Computed values

| formula | system | functional | remark | min. Cu-Cu bond distance [Å] | upper end of the Cu–Cu bond-length range [Å] | Cu–Cl bond length to the adsorbate [Å] | Cu–Mo bond length to the adsorbate [Å] |
|---|---|---|---|---|---|---|---|
| bare Cu(100) surface | surface Cu atom (bonded to 8 Cu, and to Cl and Mo of the adsorbate; level with the adsorbate-free surface's top heavy atom) beside intact adsorbed MoO2Cl2, adsorbed at a surface density of 0.99 × 10¹⁴ per cm² | r²SCAN+rVV10 | at best metastable, as a reacted form is lower | 2.47 | 2.67 | 2.48 | 2.55 |